first intermediate in the aqueous cleavage of the Si-O bond of Si(OH)3-OTi(OH)3 (a cluster model of a silicate of Ti) by water (helped by H3PO4), 3 further explicit waters, etchant at 1 mol/L, associative path; at this point: adduct; ωB97M-V/SMD//B3LYP-D4; WBI of the Si–O bond to the leaving group 0.61; IAO atomic charge at the Si centre 1.88 e; q_IAO(leaving O) -0.83 e
gallium(III) nitride (GaN), complex formed by Ga-site Mg and a vacancy on the N sublattice, charge 0, atom: Mg with 3 N at 2.00 Å, part of the defect; r2SCAN ΔSCF (remark: such values missed their lab check, which had only other elements; the frozen core may make Mg's shifts 10 to 20% too large); Mg 2p binding energy minus that of magnesium substituting for gallium in charge state -1 1.09 eV; initial-state component of the Mg 2p XPS chemical shift, referenced to magnesium substituting for gallium in the -1 charge state 1.22 eV; final-state contribution to the Mg 2p core-level shift relative to Mg on the Ga site in charge state -1 -0.13 eV
gaseous Co(O)H2, name: dihydridooxocobalt; binary-encounter-Bethe (BEB) theory on Hartree-Fock orbitals with an ωB97M-V threshold (remark: not checked against measurements; Hartree-Fock's electronic state may differ from DFT's; a species has a lower, rearranged form); maximum total electron-impact ionization cross section 4.97 Å²; position of the maximum in the electron ionisation cross-section 100 eV
amorphous TiO2 with 4.1 OH per nm², reaction O-H* + HfCpCl3 → O-HfCl3* + CpH (HfCpCl3 = trichloro(cyclopentadienyl)hafnium), 1.46 nm² cell, gas at 10 Pa; transition-state theory on rev-vdW-DF2//r2SCAN+rVV10 (remark: this method missed its lab check on sticking probabilities; one patch of a glass that a learned potential made; with estimated vibrations); common logarithm of the net per-site reaction rate in s⁻¹ at 150 °C, competition from other reactions ignored 1.2; common logarithm of the net per-site reaction rate in s⁻¹ at 250 °C, competition from other reactions ignored 1.1; common logarithm of the net per-site reaction rate in s⁻¹ at 350 °C, competition from other reactions ignored 0.5; common logarithm of the net per-site reaction rate in s⁻¹ at 450 °C, competition from other reactions ignored 0.1
bare (0001) face of cobalt, reaction [C6H5N]H* + Hf(NMe2)4 → [C6H5N]Hf(NMe2)3* + HNMe2 (Hf(NMe2)4 = tetrakis(dimethylamido)hafnium) at a full inhibitor layer of aniline (bound by aniline → C6H6N* + ½ H2; 2.0 per nm²), less one molecule per cell,, A = 1.47 nm² per cell; rev-vdW-DF2//r2SCAN+rVV10 (remark: not checked against measurements); apparent barrier (transition state vs. separated reactants) -0.43 eV; activation energy from the adsorbed state 0.62 eV; E(adsorbed products) − E(separated reactants) -1.30 eV; reaction energy including product desorption, relative to the separated reactants -0.82 eV
Rh (fcc) sigma-7 (321)[1̄11] symmetric tilt grain boundary with Mn solute, solute swapped for a Rh atom 2.4 Å from the plane of the boundary, one per 0.81 nm² of boundary area; r²SCAN (remark: this method missed its lab check); segregation energy from substitutional solution in bulk rhodium (negative when the solute is bound) 0.00 eV
solution-phase equilibrium [Ag(C₂H₃N₃)(H₂O)₂]⁺ ⇄ [Ag(C₂H₂N₃)(H₂O)] + H⁺ + H₂O (solvent: water), ligand, in any protonation state: 1,2,4-triazole; ωB97M-V/SMD//B3LYP-D4 with 12 explicit outer waters plus a DLPNO-CCSD(T) correction found without them (remark: the same calculation in ωB97M-V/SMD missed its lab check; the method's mean absolute error on like measurements is 1.9 log units); pKa value at 25 °C 4.1
gas-phase dissociative electron attachment e⁻ + Se(OH)(OEt) → Se(OH)⁻ + OEt; r2SCAN-D4//ωB97X-D3(BJ) (remark: not checked against measurements; a structure keeps a stray imaginary mode); thermodynamic energy threshold E_thr at 0 K 0.58 eV
a-In-Zn-O (cation ratio In:Zn = 1:3), Zn atom (bonded to 4 O at 1.90 to 2.18 Å), quenched structure 3, no defects; r2SCAN with semicore states (remark: such values missed their lab check; a learned potential made the glass); C_Q(⁶⁷Zn) 28.9 MHz
an isolated pair of neutral O and Mn atoms, lowest electronic state found, spin-unrestricted; scalar-relativistic Hartree-Fock (remark: unlike r2SCAN's); number of unpaired electrons (nα − nβ) at r = 0.2 Å 3; number of unpaired electrons (nα − nβ) at r = 0.25 Å 3; number of unpaired electrons (nα − nβ) at r = 0.3 Å 3; number of unpaired electrons (nα − nβ) at r = 0.35 Å 3; number of unpaired electrons (nα − nβ) at r = 0.45 Å 3; number of unpaired electrons (nα − nβ) at r = 0.5 Å 3
gaseous AsEt, name: ethylarsenic; ωB97M-V//ωB97X-D3(BJ); As 4p contribution to the hole orbital after ionisation without geometry relaxation 94 %; H 1s contribution to the hole orbital after ionisation without geometry relaxation 4 %; root-mean-square orbital radius r_rms of the electron removed by vertical ionization 1.6 angstrom
gaseous HfOI2⁻, doublet, anion of: diiodooxohafnium; ωB97X-D3(BJ); harmonic frequency 1 of 6 (lowest to highest) 19 cm^-1; harmonic frequency 2 of 6 (lowest to highest) 42 cm^-1; harmonic frequency 3 of 6 (lowest to highest) 142 cm^-1; harmonic frequency 4 of 6 (lowest to highest) 147 cm^-1; harmonic frequency 5 of 6 (lowest to highest) 215 cm^-1; harmonic frequency 6 of 6 (lowest to highest) 902 cm^-1
bare Mo(110), Mo(CO)6 adsorbed, 1.12 nm² cell; transition-state theory on rev-vdW-DF2//r2SCAN+rVV10 (remark: this method missed its lab check on desorption; the adsorbed molecule has a nearly broken bond); Arrhenius parameter Ea of molecular desorption at 250 °C 4.81 eV; lg(k_des/s⁻¹), molecular desorption, T = 150 °C -37.4; lg(k_des/s⁻¹), molecular desorption, T = 250 °C -26.4; lg(k_des/s⁻¹), molecular desorption, T = 350 °C -19.0; lg(k_des/s⁻¹), molecular desorption, T = 450 °C -13.6
first intermediate in the aqueous cleavage of the Si-N bond of Si(NH2)3-NHSiH3 (a cluster model of silicon nitride) by water (helped by NH4⁺), 3 further explicit waters, etchant at 1 mol/L, associative path; at this point: adduct; B3LYP-D4/C-PCM; length of the Si–N bond to the leaving group 1.743 angstrom; Si–O bond distance (new bond) 1.745 angstrom; new bond–leaving group bond angle 92 °
α-cristobalite SiO2(101) with 4.9 NH2 per nm², reaction N-H* + Hf(NEtMe)4 → N-Hf(NEtMe)3* + HNEtMe (first ligand exchange), 1.63 nm² cell; RPBE//r2SCAN+rVV10 (remark: not checked against measurements; the surface is metastable, as it has a lower form); adsorption energy before reaction (negative if bound) 0.64 eV; E_rxn (separated products vs. separated reactants) 0.21 eV; reaction energy from separated reactants to separated products, best site found 0.41 eV; reaction energy ΔE, separated reactants → adsorbed products (before desorption) 1.42 eV; energy needed to release the adsorbed product into the gas phase -1.21 eV
3C-silicon carbide (F4̄3m, cubic), C-site Al, charge state +3, 2 unpaired electrons, off-site Al resembling a vacancy-interstitial pair, free-carrier scattering neglected, defect concentration 1 × 10²⁰ cm⁻³; r2SCAN + T-matrix and Boltzmann transport (remark: this method missed its lab check on dopants that give free carriers; the defect's scattering is probably a little low; leaves out scattering by the defect's spin or reorientation); ⟨τph-def⁻¹⟩ at 2 THz (IFC perturbation only) 0.94 ns⁻¹; ⟨τph-def⁻¹⟩ at 3 THz (IFC perturbation only) 6.6 ns⁻¹; ⟨τph-def⁻¹⟩ at 4 THz (IFC perturbation only) 39 ns⁻¹; ⟨τph-def⁻¹⟩ at 6 THz (IFC perturbation only) 360 ns⁻¹; ⟨τph-def⁻¹⟩ at 8 THz (IFC perturbation only) 180 ns⁻¹; ⟨τph-def⁻¹⟩ at 12 THz (IFC perturbation only) 170 ns⁻¹
zincblende Si₀.₅Ge₀.₅, Si-site Sb, an ordered alloy, charge +1, atom: Si with 4 Ge at 2.39 to 2.40 Å, 4.0 Å from the defect; HSE06 ΔSCF on r2SCAN geometries (remark: such values missed their lab check; one k-point can split like atoms by about 0.3 eV; the frozen core may make Si's shifts 10 to 20% too large); Si 2p core-electron binding energy shift (ΔCEBE) relative to the pristine lattice 0.29 eV
WF5 adsorbed on Si-terminated tetragonal WSi2(112); rev-vdW-DF2 (remark: some starts fell apart, so it may be short-lived); d(W_ads–Si_surf), shortest 2.54 angstrom; shortest bond from adsorbate W to surface W 3.12 angstrom; d(F_ads–Si_surf), shortest 1.70 angstrom; longest W–F bond in the adsorbed species 2.42 angstrom
amorphous InGaZnO₄ (a-InGaZnO₄), O atom (bonded to 1 In and 2 Ga; 3.35 Å from the defect) at interstitial H (charge -1; as a hydroxyl; nearest metals Zn at 2.3 Å, Ga at 2.3 Å, Ga at 2.5 Å, Ga at 2.6 Å and Zn at 2.9 Å); r²SCAN (remark: not checked against measurements; a learned potential made the glass; it may ionize in a larger cell; metals trap two of the electrons, and in HSE06 such forms are almost never as stable as charge +1; without the cell's charged background, about 0.2 eV higher per unit of positive charge; with the core hole its sign may differ); O 1s binding energy shift in the initial-state approximation, relative to the O mean in the pristine film 0.42 eV; O 1s binding energy shift in the initial-state approximation, relative to the same atom without the defect -0.07 eV
Lu/Ta co-substituted Pca2₁ HfO₂ (Lu on 6.25% of cation sites, Ta on 6.25% of cation sites), zero stress, single Hf₂₈Lu₂Ta₂O₆₄ SQS, lowest-energy unconstrained switching path found, 32 f.u. reversed; r2SCAN+rVV10; V‡ per cation site 32.90 Å3; computed Eg (at the transition state) 4.2 eV
stepped silicon (001)-(2×1) surface, rebonded SB edge structure, all other surface sites capped by Cl, reaction Cl* + H* → HCl(g) (recombinative desorption) at two neighbouring rebonded atoms at a step's foot (Si-Cl and Si-H), A = 4.73 nm² per surface cell; rev-vdW-DF2//r2SCAN+rVV10 (remark: not checked against measurements); E_rxn to fully separated products 3.08 eV; E_rxn, adsorbed final state, no desorption 2.60 eV; energy needed to release the adsorbed product into the gas phase 0.48 eV
regular Al-O bond near the interface of Al2O3 on cation-terminated In0.5Ga0.5As(001), 1.3 Å into the amorphous Al2O3 from interface 1, the upper cation-terminated (001) face of In0.5Ga0.5As against Al2O3, total charge 0, reaction: among the atoms of Al-O + H2, a step that breaks Ga-O, O-Al, O-Al and H-H and forms Ga-H, In-O and O-H; r²SCAN (remark: one path at one site in one model; not checked against measurements); final-state energy relative to the isolated neutral site and gas-phase H₂ 1.32 eV
F-covered bixbyite In₂O₃(111) with 3.4 F atoms per nm², reaction In* + F* + Sn(acac)2(g) → In(acac)* + SnF(acac)(g) at a top In atom (originally bonded to 3 O and 3 F), surface area of 1.78 nm² per cell; HSE06-D3(BJ)//r2SCAN+rVV10 (remark: not checked against measurements; a state may be metastable); ΔE_rxn for the ligand-uptake step -0.65 eV
the gas-phase dissociative ionization e⁻ + InMe2I → InMeI + CH3⁺ + 2 e⁻; B2GP-PLYP-D3(BJ)//ωB97X-D3(BJ) (remark: not checked against measurements); thermodynamic energy threshold E_thr at 0 K 12.31 eV
H atom transfer from adsorbed CH₂OH to the Al-terminated θ-CuAl₂(001) surface, leaving HCHO*; rev-vdW-DF2 (remark: this method missed its lab check); forward barrier Ea,fwd, referenced to the adsorbed reactant 0.46 eV
the gas-phase reaction Si(OH)(OMe)3 → Si(OMe)3 + OH; ωB97M-V//PBE0-D3(BJ) (remark: not checked against measurements); enthalpy of bond dissociation at 298 K 579.5 kJ mol⁻¹; reaction free energy at 298 K and 1 bar 532 kJ mol⁻¹; reaction free energy at 500 K and 1 bar 500 kJ mol⁻¹; reaction free energy at 700 K and 1 bar 469 kJ mol⁻¹
amorphous Ta2O5 with 4.7 OH per nm², bis(cyclopentadienyl)ruthenium adsorbed, 1.27 nm² cell; r2SCAN+rVV10 (remark: one patch of a glass that a learned potential made; the slab has a lower form); shortest Ru–H distance between the molecule and the surface (Ru in the molecule, H in the surface) 2.58 angstrom; Bader net charge of the adsorbate 0.07 e
two-atom system of uncharged C and Ti in free space, lowest electronic state found, relative to the separated-atom limit; scalar-relativistic ωB97M-V (remark: not checked against measurements); interatomic potential at 0.8 Å 58.81 eV; interatomic potential at 0.9 Å 31.97 eV; interatomic potential at 1 Å 16.22 eV; interatomic potential at 1.1 Å 7.164 eV; interatomic potential at 1.2 Å 1.940 eV; interatomic potential at 1.3 Å -1.043 eV
C in place of one Ti atom 1.0 Å below the Si-terminated C54-TiSi2(111) surface, axes a < b < c, C relaxes off the site; rev-vdW-DF2 (remark: this method missed its lab check on pure metals; the clean surface is partly reconstructed); reaction energy for C substitution on the Ti site, consuming CH₄(g) and producing 2 H₂(g) and Ti(s) 4.21 eV
YNi₄B (P6/mmm, hexagonal), (101̄0) single crystal, in-plane transport perpendicular to [1̄21̄0], fully diffuse surface scattering (p = 0); r2SCAN + a Boltzmann size-effect model (remark: not checked against measurements; its bulk resistivity comes from a calculation that missed its lab check); electrical resistivity at T = 295 K for a square cross-section interconnect line with 5 nm width 17.8 μΩ-cm; electrical resistivity at T = 295 K for a square cross-section interconnect line with 10 nm width 13.8 μΩ-cm; electrical resistivity at T = 295 K for a square cross-section interconnect line with 20 nm width 11.7 μΩ-cm
hafnon (hafnium orthosilicate), vacancy on the Si sublattice, spin-1 center in the 0 charge state, symmetry close to C1; DD-PBE0 on HSE06 geometries (remark: a lower, rearranged state exists; the state is in doubt); combined contribution of all hafnium atoms to the net spin magnetisation 0.01 electrons; combined contribution of all oxygen atoms to the net spin magnetisation 1.99 electrons; combined contribution of all silicon atoms to the net spin magnetisation 0.00 electrons
gas-phase ion-pair formation e⁻ + Ga(allyl)Me → Ga(allyl)⁺ + CH3⁻ + e⁻; CCSD(T)//ωB97X-D3(BJ) (remark: not checked against measurements); thermodynamic energy threshold E_thr at 0 K 8.48 eV